[DFT (LDA)] Hf2SnGeO8 (space group Immm) (remark: doubtful: it includes the strain energy of another functional's geometry): mixing energy relative to HfGeO4 and HfSnO4 in the Cmmm structure = 3.813 meV/atom